First-principles data

1. amorphous phase of In-Ga-Zn-O with 3:2:1 cation stoichiometry, Zn atom (bonded to 5 O at 1.98 to 2.29 Å), undefected host, quenched structure no. 5: r2SCAN (remark: such values missed their lab check; a learned potential made the glass) ⁶⁷Zn quadrupolar coupling constant C_Q -12.2 MHz, EFG asymmetry parameter η 0.75
2. a single Ge adatom on monolayer 1T-ZrS2: transition-state theory on PBEsol with r2SCAN+rVV10's prefactor (remark: the same calculation in r2SCAN+rVV10 missed its lab check on barriers) site-to-site jump frequency per path along the easiest direction at 25 °C 1100 s⁻¹, site-to-site jump frequency per path along the easiest direction at 100 °C 89000 s⁻¹, site-to-site jump frequency per path along the easiest direction at 250 °C 1.3e+07 s⁻¹, site-to-site jump frequency per path along the easiest direction at 400 °C 2.1e+08 s⁻¹
3. the reaction SiH4* + Cl* → SiH3* + HCl* on Si-terminated CoSi2(111) precovered with 9.9 Cl per nm², 1.12 nm² cell: rev-vdW-DF2 (remark: this method missed its lab check on clean surfaces' barriers; the surface itself rearranges; the layer rearranges into a lower form than its reference; the layer has a lower arrangement that the search missed; the barrier may be too high, as the path starts above the reactants' lowest state; the layer rearranges into a higher form than its reference, and a lower one may exist; may include a further rebuilding of the surface) activation barrier from reactants adsorbed at infinite separation 2.71 eV
4. HCOO* → HCO* + O* on Ir(100): rev-vdW-DF2 stretched O-C bond length in the TS geometry (bond breaking) 1.85 angstrom, magnitude of the imaginary vibrational wavenumber at the saddle point, slab kept rigid 377 1/cm, transition-state net Bader charge of the adsorbate -0.92 e, ZPVE correction to the forward barrier height -0.07 eV
5. reaction of aqueous ReO$_{3}$(OH)(H$_{2}$O) with H$_{3}$PO$_{4}$ to form ReO$_{3}$(H$_{2}$PO$_{4}$)(H$_{2}$O)$_{2}$, ligand, in any protonation state: phosphate: ωB97M-V/SMD//B3LYP-D4 with 12 explicit outer waters (remark: not checked against measurements, and ωB97M-V/SMD's mean absolute error on binding constants is 2.5 log units; a species may have a lower form) log_10 K (25 °C) 0.7, Δ$_{r}$G⦵(25 °C) -3.9 kJ mol⁻¹
6. 4H-silicon carbide, ($\mathrm{Sc_{Si}}$ + $\mathrm{C_{i}}$) complex, 4H polytype, charge 0, spin 1/2, on the quasi-cubic site of Si, about Cs symmetry, nucleus: C with 3 Si at 1.81 to 1.83 Å and 1 Sc at 2.11 Å, 3.03 Å from the atom with the most spin: HSE06 A$_{iso}$(¹³C) 5.96 MHz, ¹³C anisotropic hyperfine parameter b (A∥ = a + 2b) 3.71 MHz, Voronoi spin population of the atom 0.034 electrons, l = 0 projected spin population in the atom's PAW sphere 0.001 electrons, local p-channel spin population (PAW-sphere projection) 0.016 electrons
7. diamond cubic silicon (space group Fd$\bar{3}$m), ($\mathrm{S_{Si}}$ + $\mathrm{Se_{Si}}$) complex, charge +1, spin 1/2, about C3v symmetry, nucleus: Si with 4 Si at 2.35 to 2.36 Å, 3.86 Å from the atom with the most spin, mean of 3 alike: DD-PBE0 on HSE06 geometries (remark: probably depends on the cell's size; sensitive to the k-mesh) Voronoi spin population of the atom 0.006 electrons
8. ordered Ga$_{0.5}$Al$_{0.5}$Sb (space group P$\bar{4}$m2), $\mathrm{Sr_{Ga}}$, alloy with an ordered atomic arrangement: HSE06 (remark: a further charge may be stable; not checked against measurements) highest stable defect charge state 0.00 e, q$_{min}$ (lowest stable charge state) -1 e
9. amorphous SiO$_{2}$ with 1.4 free OH per nm², reaction Si* + 2 GaCl3(g) → [2 Ga in Si's place, with 2 Cl adsorbed]* + SiCl4(g) at a top Si atom (originally bonded to 4 O), in-plane supercell area: 1.45 nm2: RPBE//r2SCAN+rVV10 (remark: not checked against measurements; a state may be metastable; another Si also takes a fifth neighbour, which the equation doesn't show; one patch of a glass that a learned potential made; the site is in a strained three-membered ring; the surface is metastable, as it has a lower form) energy of reaction for the conversion 0.94 eV
10. indium cluster containing 6 atoms, supported on rhodium(111), lowest-energy isomer identified, without surface reaction: RPBE (remark: the same calculation in r2SCAN+rVV10 missed its lab check; a larger cell may hold a lower, longer shape; the program warned about an electronic state) E$_{b}$ = [n E$_{adatom}$/slab − E$_{cluster}$/slab − (n − 1) E$_{slab}$]/n 0.01 eV, detachment energy of one atom to an isolated adatom -0.03 eV, E$_{bind}$ per atom, free-atom reference (positive = stable) 2.88 eV, E_4 + E_2 − E$_{N}$ (adsorbed clusters, N the total number of atoms) -0.02 eV, E_3 + E_3 − E$_{N}$ (adsorbed clusters, N the total number of atoms) 0.02 eV
11. cleavage of Al(CH$_{3}$)$_{2}$Cl* into Al(CH$_{3}$)$_{2}$* + Cl* on a RuAl(100) slab terminated by Al and pre-covered by 1.9 PF$_{3}$ per nm², periodic surface cell of 1.07 square nanometres: harmonic transition-state theory on optB88-vdW//rev-vdW-DF2 (remark: the same calculation in rev-vdW-DF2 missed its lab check on clean surfaces' barriers; an adsorbed state may be short-lived; may be too fast, as any rise to the separated fragments isn't counted) log10 k$_{fwd}$ (s⁻¹) at 200 °C 8.5, log10 k$_{fwd}$ (s⁻¹) at 300 °C 9.3, log10 k$_{fwd}$ (s⁻¹) at 400 °C 9.9
12. amorphous Ga-Zn oxide (Ga:Zn = 1:2), H atom (neighbours Ga at 1.60 Å (which has 3 O), Zn at 1.82 Å (3 O); nearest O at 2.64 and 2.66 Å) at an O vacancy holding one H (charge 0; as H on metal; the missing O was bonded to 2 Ga and 1 Zn; nearest metals Zn at 1.6 Å, Ga at 2.0 Å, Ga at 2.6 Å, Ga at 3.2 Å and Zn at 3.2 Å): r2SCAN (remark: not checked against measurements; a learned potential made the glass; it may ionize in a larger cell; this form is never the stable one in HSE06) one-third of the trace of the ¹H hyperfine tensor 6.6 MHz, principal hyperfine parameter A$_{ii}$ of ¹H (smallest in magnitude) 5.5 MHz, second-strongest principal hyperfine coupling to the hydrogen-1 nucleus 5.8 MHz, largest-magnitude eigenvalue of the ¹H hyperfine matrix 8.4 MHz
13. (010)-oriented freestanding β-Ga$_{2}$O$_{3}$ (C2/m) film 10 cation layers thick, top and bottom surfaces each with 2 × (3 O removed, 2 N put in their place) per 69 Å² in-plane cell, indices in the 12.2 × 3.0 × 5.8 Å basis: r2SCAN on r2SCAN+rVV10 geometries (remark: not checked against measurements; it may have no barrier to the lower form; only metastable) surface formation energy (mean of both faces, relative to the crystal and free NH3 and H2O at 0 K) 3.19 J/m², energy relative to the bulk β (C2/m) phase and free NH3 and H2O at 0 K 688.3 meV per cation, reaction energy ΔE of the bare slab with NH$_{3}$, giving off H$_{2}$O, per 3 O removed and 2 N incorporated (ΔE < 0 favourable) 3.587 eV, absolute vacuum-level difference between the two surfaces 0.04 eV
14. the reaction HCOOH* → COOH* + H* on Ru(0001) precovered with 1.3 (Cp) per nm², 1.59 nm² cell: harmonic transition-state theory on RPBE//rev-vdW-DF2 log10 k$_{fwd}$ (s⁻¹) at 200 °C 7.5, log10 k$_{fwd}$ (s⁻¹) at 300 °C 8.3, log10 k$_{fwd}$ (s⁻¹) at 400 °C 9.0, lg(k$_{rev}$/s⁻¹) at 300 °C, site-normalised, unit coverages 3.3
15. monoclinic hafnium oxide (space group P2$_{1}$/c), ($\mathrm{V_{O}}$ + $\mathrm{V_{O}}$) complex, at O sites with 4 Hf neighbors (average 2.20 Å) and 3 Hf neighbors (average 2.08 Å), spin moment 1 μB in the +1 charge state and 0 μB in the 0 charge state: HISS (remark: such values missed their lab check) Franck–Condon relaxation energy in charge state +1 after a vertical transition from charge state 0 0.84 eV, Huang–Rhys factor S for relaxation in charge state +1 from the geometry of charge state 0 28, ħω_eff, charge state q = +1, along the +1/0 configuration coordinate 23 meV, Franck–Condon relaxation energy in charge state 0 after a vertical transition from charge state +1 0.80 eV, Huang–Rhys factor S for relaxation in charge state 0 from the geometry of charge state +1 27, ħω_eff, charge state q = 0, along the +1/0 configuration coordinate 22 meV
16. a free-standing (111) film of 6 cation layers cut from monoclinic (P21/c) HfO2, bare, doped with 2 La for Hf and 1 O vacancy per 49 Å² cell, dopants in the second cation layer: r2SCAN+rVV10 (remark: not checked against measurements) La dopant formation energy with hexagonal La$_{2}$O$_{3}$ as source and monoclinic HfO$_{2}$ as sink 0.213 eV per La, Δ(E$_{vac}$,near − E$_{vac}$,far) on doping (faces near to and far from the dopants) -0.89 eV
17. cubic cadmium sulfide (space group F$\bar{4}$3m), $\mathrm{Ir_{Cd}}$: r2SCAN with HSE06 band edges (remark: such peaks were too low in GaN) photoluminescence peak energy for radiative recombination of a valence-band hole with the defect in charge state 0 0.78 eV
18. the reactant complex of the gas-phase ligand exchange Nb((CH3)3CN)(N(CH3)2)3 + AlH(CH3)2 → NbH((CH3)3CN)(N(CH3)2)2 + Al(N(CH3)2)(CH3)2, singlet: PBE0-D3(BJ)//ωB97X-D3(BJ) (remark: not checked against measurements) 298 K enthalpy referenced to the isolated reactants -148.3 kJ mol⁻¹
19. bixbyite indium oxide (space group Ia$\bar{3}$), $\mathrm{Na_{In}}$, In site with 6 O ligands, mean bond length 2.18 Å, net spin moment 1 μB when the charge is -1 and 0 μB when it is -2: HISS (remark: one charge is never the lowest (negative U); such values missed their lab check) Franck–Condon relaxation energy in charge state -1 after a vertical transition from charge state -2 1.18 eV, Huang–Rhys factor S for relaxation in charge state -1 from the geometry of charge state -2 39, ħω_eff, charge state q = -1, along the -1/-2 configuration coordinate 27 meV, Franck–Condon relaxation energy in charge state -2 after a vertical transition from charge state -1 1.41 eV, Huang–Rhys factor S for relaxation in charge state -2 from the geometry of charge state -1 40, ħω_eff, charge state q = -2, along the -1/-2 configuration coordinate 32 meV
20. amorphous phase of In-Ga-Zn-O with 1:1:4 cation stoichiometry, Zn atom (bonded to 4 O at 1.93 to 1.99 Å), undefected host, quenched structure no. 6: r2SCAN (remark: such values missed their lab check; a learned potential made the glass) ⁶⁷Zn quadrupolar coupling constant C_Q 11.9 MHz, EFG asymmetry parameter η 0.88
21. amorphous In-Ga-Zn oxide (In:Ga:Zn = 2:1:1), In atom (bonded to 6 O; 3.91 Å from the defect) at an O vacancy holding one H (charge -1; as H on metal; the missing O was bonded to 1 In, 1 Ga and 1 Zn; nearest metals Ga at 1.5 Å, In at 1.8 Å, Zn at 2.1 Å, In at 3.6 Å and In at 3.6 Å): r2SCAN (remark: not checked against measurements; a learned potential made the glass; it may ionize in a larger cell; metals trap two of the electrons, and in HSE06 such forms are almost never as stable as charge +1; without the cell's charged background, about 0.2 eV higher per unit of positive charge; with the core hole its sign may differ) initial-state In 1s core-level binding energy shift relative to the In average in the defect-free film -0.30 eV, initial-state In 1s core-level shift (CLS) from the same atom's binding energy in the pristine structure -0.09 eV
22. the reaction SiBr3CH3* → SiBr2CH3* + Br* on Si/Ti-terminated C54-TiSi2(131) (axes a < b < c): optB88-vdW//rev-vdW-DF2 (remark: the same calculation in rev-vdW-DF2 missed its lab check) activation energy (E$_{a}$) relative to the adsorbed reactant state 0.07 eV, transition-state level on the energy profile, with the gas-phase reactant as zero -1.18 eV
23. one F adatom on the Se-terminated face of free-standing Janus WSSe monolayer (2H phase): dielectric-dependent range-separated hybrid r2SCAN (remark: such values missed their lab check) ε(1+/0) − E$_{v}$ 0.26 eV, E$_{c}$ − ε(1+/0) 2.50 eV, ε(+1/0) vs. vacuum -5.85 eV, ε(0/1-) − E$_{v}$ 0.98 eV, E$_{c}$ − ε(0/1-) 1.78 eV, ε(0/-1) vs. vacuum -5.13 eV
24. bare rutile GeO$_{2}$(110) slab, etch step *Ge + *OH + HCl(g) → *Ge-Cl + H2O(g) (HCl turning OH into H2O; once the site has reacted with 1 HCl), lateral cell size: 1.07 nm²: rev-vdW-DF2//r2SCAN+rVV10 (remark: not checked against measurements; sensitive to the slab's thickness) barrier height ΔE‡ above the adsorbed pre-reaction complex 0.09 eV, TS energy relative to isolated reactants -0.41 eV, energy barrier for the back reaction from the adsorbed product complex 0.14 eV
25. niobium (Nb) (space group Im$\bar{3}$m), $\mathrm{W_{Nb}}$: PBEsol (remark: a doubtful electronic state; this method missed its lab check) triply degenerate eigenvalue of the elastic dipole tensor (> 0 for dilatation of the crystal) -2.6 eV
26. the reaction Pt(PF3)2* → Pt(PF3)* + PF3* on Si-terminated PtSi(011) (axes b < a < c) precovered with 10.1 Si per nm², 1.58 nm² cell: rev-vdW-DF2 stretched Pt-P bond length in the TS geometry (bond breaking) 2.94 angstrom, magnitude of the imaginary vibrational wavenumber at the saddle point, slab kept rigid 52 1/cm, transition-state net Bader charge of the adsorbate -0.96 e, ZPVE correction to the forward barrier height -0.03 eV
27. a Ga vacancy near the interface of Al2O3 on Ga-terminated GaAs(001), 0.1 Å into the GaAs from interface 1, the upper cation-terminated (001) face of GaAs against Al2O3, at a site bonded to 2 As + 3 O: HSE06 (remark: one site in one model; includes a wider rearrangement of the stack; not converged with the cell's size; this method missed its lab check) thermodynamic charge-state transition energy (-1/-3) from the valence band top of GaAs 0.72 eV, (-1/-3) charge transition level below the CBM of GaAs 0.53 eV, trap energy E$_{T}$ − E$_{V}$ for the -1/-3 transition, with respect to the a-Al$_{2}$O$_{3}$ valence band 3.48 eV, E$_{CBM}$(a-Al$_{2}$O$_{3}$) − ε(-1/-3) 1.96 eV
28. a-Y$_{2}$Si$_{2}$O$_{7}$, one N2 molecule, at one cell's bottleneck, in a ring of 2 Y, 3 Si and 5 O atoms, centred 1.74 Å from the nearest atom of the undisturbed glass, closest contact N to O 2.35 Å: r2SCAN+rVV10 (remark: not checked against measurements; a learned potential made the glass; bonds of the glass change; a lower path may be missing) E$_{a}$ for permeation (highest transition state on the easiest route through the glass vs. the free gas) 3.77 eV, diffusion energy barrier ΔE$_{diff}$ (top of the easiest pathway through the glass, with the lowest-energy site as zero) 3.55 eV, change in the permeation barrier due to zero-point motion 0.07 eV
29. Zn$_{2}$SnO$_{4}$ (P$_{4122}$) with Ce replacing 12.5% of the Zn atoms, i.e. 3.1×10²¹ Ce atoms per cm³, neutral dopants periodically arranged on sites with 4-fold oxygen coordination, undoped lattice constants from r2SCAN, SOC omitted: LAK on r2SCAN geometries (remark: not checked against measurements) E$_{F}$ − E$_{C}$ (undoped host with the same number of electrons in jellium) 1.916 eV
30. reaction SiBr* + H* → HBr* + Si* on Si-terminated ZrSi2(021) (axes c < a < b): r2SCAN+rVV10//rev-vdW-DF2 (remark: not checked against measurements) ΔE$_{rxn}$ (species adsorbed separately) 1.75 eV
31. wurtzite AlN (space group P63mc), C on N's site next to Sc on Al's site, charge 0, spin 1/2, about C3v symmetry, nucleus: N with 4 Al at 1.88 to 1.90 Å, 2.93 Å from the atom with the most spin, mean of 3 alike: HSE06 local p-channel spin population (PAW-sphere projection) 0.031 electrons
32. V_N + 2H defect close to the interface of Si$_{3}$N$_{4}$ on the polar faces of Al$_{0.25}$Ga$_{0.75}$N, site in Al$_{0.25}$Ga$_{0.75}$N, distance to interface 1 = 1.4 Å, Al$_{0.25}$Ga$_{0.75}$N(0001) metal face next to Si$_{3}$N$_{4}$: r2SCAN (remark: one site in one model; a metastable level in HSE06; the passivant doesn't stay bonded at the defect; its depth differs with its charge; the same calculation in HSE06 missed its lab check) thermodynamic charge-state transition energy (+3/+2) from the valence band top of Al$_{0.25}$Ga$_{0.75}$N 1.73 eV, thermodynamic charge-state transition energy (+2/+1) from the valence band top of Al$_{0.25}$Ga$_{0.75}$N 1.37 eV